{"compound": "CuMgGaSe3", "space_group": "Cc", "system": "(010) surface", "method": "r2SCAN+rVV10", "VBM depth below vacuum [eV]": 5.29}
{"compound": "hexagonal CaYCuAs2", "space_group": "P6_3mc", "method": "r²SCAN", "bulk modulus [GPa]": 73}
{"compound": "ScTiCN", "space_group": "P4/mmm", "system": "dilute Cu solute", "method": "r²SCAN", "copper heat of solution [eV]": 1.88, "enthalpy of solution of Cu at saturation [eV]": 2.12, "change in crystal volume on incorporating a single copper impurity [Å³]": 11.6, "solution enthalpy difference (at saturation minus from the element) [eV]": 0.24}
{"compound": "Sc2TeSe2", "space_group": "Immm", "method": "r2SCANh", "magnetic moment per atom [μB/atom]": 0.00}
{"compound": "(110) tetragonal Sc3V7C8 surface", "space_group": "I4/m", "method": "r²SCAN", "surface energy [J m-2]": 2.16}
{"compound": "triclinic Lu7HfW11SbO48", "space_group": "P1", "method": "HSE06", "calculated band-gap energy (incl. SOC) [eV]": 4.95}
{"compound": "(102) tetragonal BeGa2Se4 surface", "space_group": "I-4", "method": "r2SCAN+rVV10", "surface energy [J m-2]": 0.69}
{"compound": "(001) monoclinic TiV47Ga15BC16 surface", "space_group": "Pm", "method": "r²SCAN", "surface energy [J m-2]": 2.54}